With GGA-PBE, we obtain for magnesium-site calcium in Mg8SiGe3 [No. 221] (substitution level 1/16) (remark: doubtful) a ΔE_sub of -0.30 eV.